Computed values

According to PBEsol, sulfur hopping between interstitial positions in indium gallium zinc oxide in P2/m (with its cations ordered, path: the lowest for long-range travel along one line, charge +2) (remark: not checked against measurements) has a diffusion barrier of 1.25 eV.
According to HSE06, lithium hopping between interstitial positions in theta-aluminum(III) oxide (path: the lowest for long-range travel along one line, charge +1) (remark: not checked against measurements) has a diffusion barrier of 0.38 eV, a migration volume (positive if pressure raises the barrier) of 0.8 Å3, a strain derivative of the migration barrier for biaxial strain in the (001) plane (tensile positive) of -32 meV/% and a dE_m/dε (uniaxial stress ∥ [100], tensile ε > 0) of -20 meV/%.
According to r2SCAN, migration of the Al$_\text{Rh}$–Va$_\text{Rh}$ pair in elemental rhodium in Fm$\bar{3}$m (path: the lowest for long-range travel) has a diffusion barrier of 1.62 eV.
According to HSE06, Ti migration by the interstitial mechanism in 4H-SiC in P63mc (path: the lowest for long-range travel within one plane, charge +2) (remark: not checked against measurements) has a diffusion barrier of 3.13 eV and a migration volume (positive if pressure raises the barrier) of 3.2 Å3.
According to RPBE, the Zr vacancy on Si/Zr-terminated CuAl2-type Zr2Si(211) (ideal cut, lowest-energy termination) (remark: the same calculation in r2SCAN missed its lab check on pure metals' adatoms; its lowest form is Si vacancy plus Si on Zr's site; a lower path may exist; uses lower magnetic states in which it wasn't relaxed; this ideal face wouldn't be stable in equilibrium) has a migration barrier perpendicular to [$\bar{1}$11] of 2.71 eV, an Arrhenius activation energy for diffusion (formation + migration) at right angles to [$\bar{1}$11], stoichiometric material at 300 °C of 3.04 eV and a migration barrier across [$\bar{1}$11] relative to the lowest metastable state on the path of 2.48 eV.
According to r2SCAN, Zn migration by the vacancy mechanism in MoSi2 in I4/mmm (on Si's site, paired with a vacancy of Si) (remark: not checked against measurements; activation energies built on it missed their lab check) has a migration barrier within the (001) plane of 0.49 eV, an upper bound on the 3D migration barrier of 1.44 eV and an E$_{saddle}$,max (solute hops) − E$_{min}$ (solute–vacancy pair) of 0.36 eV.
According to RPBE on r2SCAN geometries, ruthenium diffusing by the vacancy mechanism in molybdenum monophosphide in P$\bar{6}$m2 (occupying the P lattice site, associated with a missing P atom) (remark: not checked against measurements; an upper bound; a lower path may be missing; activation energies built on it missed their lab check) has a migration barrier within the (001) plane of 1.94 eV, an upper bound on the 3D migration barrier of 3.11 eV and an E$_{saddle}$,max (solute hops) − E$_{min}$ (solute–vacancy pair) of 1.32 eV.
According to PBEsol on r2SCAN geometries, iron diffusing by the vacancy mechanism in copper in Fm$\bar{3}$m (occupying the Cu lattice site, associated with a missing Cu atom) (remark: not checked against measurements) has a barrier to long-range 3D migration of 0.88 eV, an E$_{saddle}$,max (solute hops) − E$_{min}$ (solute–vacancy pair) of 0.88 eV and a solute–vacancy binding energy (positive = attractive) of 0.03 eV.
According to HSE06, cobalt hopping between interstitial positions in wurtzite gallium mononitride (path: the lowest for long-range travel within one plane, charge +2) (remark: not checked against measurements) has a diffusion barrier of 1.32 eV and a migration volume (positive if pressure raises the barrier) of 4.5 Å3.
At the HSE06 on r2SCAN geometries level, aluminum diffusing by the vacancy mechanism in zirconium(III) nitride in Fm$\bar{3}$m (occupying the N lattice site, associated with a missing N atom) (remark: not checked against measurements; a hybrid on so coarse a k-mesh is unreliable in a metal; activation energies built on it missed their lab check) shows a barrier to long-range 3D migration of 2.45 eV.
At the RPBE level, interstitial Cu in CuAl in C2/m (cell with β = 125°) (remark: the same calculation in r2SCAN missed its lab check on diffusion in compounds) shows a b-axis migration barrier of 1.13 eV and an E$_f$ + E$_m$ for diffusion along [010], stoichiometric crystal at 300 °C of 1.60 eV.
At the RPBE level, V_Mo on the bcc Mo(321) surface (ideal bulk termination) (remark: the same calculation in r2SCAN missed its lab check on pure metals' adatoms) shows a migration barrier along [$\bar{1}$11] of 0.99 eV and an E$_f$ + E$_m$ for diffusion parallel to [$\bar{1}$11] of 1.49 eV.
According to r2SCAN+rVV10, diffusion of the Al self-interstitial along the coincidence interface of Al-terminated θ-CuAl2(001) with two sheets of graphene (3:20 coincidence cell, 15° rotation, graphene strained 3.5% and -0.4%) (remark: the same calculation in r2SCAN missed its lab check; an idealized interface) has a migration barrier along [010] of 0.32 eV and a migration barrier along [$\bar{1}$00] of 0.32 eV.
According to PBEsol, an adsorbed Ir atom on fcc-Ir(331) (ideal bulk termination) (remark: the same calculation in r2SCAN missed its lab check) has a migration barrier along [$\bar{1}$10] of 1.17 eV, an E$_f$ + E$_m$ for diffusion parallel to [$\bar{1}$10] of 2.02 eV, a migration barrier perpendicular to [$\bar{1}$10] of 1.74 eV and a defect formation energy plus migration barrier across [$\bar{1}$10] of 2.59 eV.
At the optB86b-vdW on r2SCAN geometries level, sodium hopping between interstitial positions in tantalum disilicide in P6$_2$22 (remark: not checked against measurements) shows a migration energy along [001] of 0.72 eV, a barrier to long-range 3D migration of 1.35 eV and an E$_{sol}$ of Na at the highest saddle point (μ_Na = E$_{bulk}$) of 7.23 eV.
According to PBEsol, the Sc adatom on the Al/Sc-terminated (211) surface of Cu3Au-type Al$_3$Sc (without reconstruction, thermodynamically most stable termination) (remark: the same calculation in r2SCAN missed its lab check on pure metals' adatoms; a lower path may exist) has a migration barrier perpendicular to [01$\bar{1}$] of 1.62 eV, an Arrhenius activation energy for diffusion (formation + migration) at right angles to [01$\bar{1}$], stoichiometric material at 300 °C of 2.98 eV and a migration barrier across [01$\bar{1}$] relative to the lowest metastable state on the path of 1.46 eV.
According to PBEsol, the Al-site vacancy at the Al$_2$La(331) surface (C15, La-terminated) (without reconstruction, thermodynamically most stable termination) (remark: the same calculation in r2SCAN missed its lab check on pure metals' adatoms; this ideal face wouldn't be stable in equilibrium) has a migration barrier along [$\bar{1}$10] of 1.26 eV, a sum of formation and migration energies for diffusion along [$\bar{1}$10], stoichiometric composition at 300 °C of 1.72 eV and a saddle-point energy for migration along [$\bar{1}$10] relative to the path's lowest metastable state of 0.80 eV.
At the r2SCAN level, Al migration by the interstitial mechanism in Mo2N in I41/amd (remark: not checked against measurements; the host's order may not be its lowest; the perfect host can distort, which makes this less sure; a lower, rearranged form of the interstitial may be missing; a lower, disordered structure isn't counted) shows a barrier to long-range 3D migration of 0.48 eV, an E$_{sol}$ of Al at the highest saddle point (μ_Al = E$_{bulk}$) of 5.58 eV, a true interstitial energy above the ground-state configuration on a host lattice site of 0.01 eV and a migration barrier for purely interstitial diffusion, without occupying a host lattice site of 0.47 eV.
According to PBEsol, the Ru vacancy on hcp Ru(11-20) (in a larger cell of 160 sites, ideal cut) (remark: the same calculation in r2SCAN missed its lab check on pure metals' adatoms; uses lower magnetic states in which it wasn't relaxed; this ideal face wouldn't be stable in equilibrium) has a migration barrier along [001] of 0.90 eV and a migration barrier perpendicular to [001] of 1.66 eV.
At the PBEsol on r2SCAN geometries level, tungsten hopping between interstitial positions in dititanium nitride in P4$_2$/mnm (remark: not checked against measurements) shows a migration energy along [110] of 0.88 eV, a barrier to long-range 3D migration of 0.99 eV, an E$_{sol}$ of W at the highest saddle point (μ_W = E$_{bulk}$) of 6.92 eV, a true interstitial energy above the ground-state configuration on a host lattice site of 0.63 eV and a migration barrier for purely interstitial diffusion, without occupying a host lattice site of 0.35 eV.
According to RPBE, the Ta vacancy on Al/Ta-terminated D022 Al3Ta(112) (ideal bulk termination) (remark: the same calculation in r2SCAN missed its lab check on pure metals' adatoms; uses lower magnetic states in which it wasn't relaxed) has a migration barrier along [11$\bar{1}$] of 5.30 eV and a sum of formation and migration energies for diffusion along [11$\bar{1}$], stoichiometric composition at 300 °C of 5.52 eV.
At the r2SCAN level, antimony hopping between interstitial positions in zinc-blende Si$_{0.5}$Ge$_{0.5}$ (an ordered alloy, path: the lowest for long-range travel within one plane, charge -1) (remark: not checked against measurements) shows a diffusion barrier of 0.93 eV.
At the HSE06 level, hafnium hopping between interstitial positions in β-trisilicon tetranitride in P6$_3$/m (path: the lowest for long-range travel along one line, charge +2) (remark: not checked against measurements) shows a diffusion barrier of 0.70 eV and a migration volume (positive if pressure raises the barrier) of -0.5 Å3.
According to RPBE, Al on Nb's site paired with one Nb vacancy in niobium trialuminide in I4/mmm (Strukturbericht D0_22) (remark: the same calculation in r2SCAN missed its lab check on diffusion in compounds) has an E$_m$ in the basal plane of 4.39 eV, an activation enthalpy of diffusion perpendicular to c, ΔH$_f$ + ΔH$_m$, at stoichiometry and 300 °C of 8.48 eV, an activation energy for basal migration, measured from the lowest-lying metastable configuration on the path of 4.23 eV, a migration energy E$_m$ (∥ c) of 5.30 eV, an activation enthalpy for diffusion parallel to c, ΔH$_f$ + ΔH$_m$, at stoichiometry and 300 °C of 9.38 eV and an E$_m$ (∥ c) from the lowest metastable minimum on the path of 5.03 eV.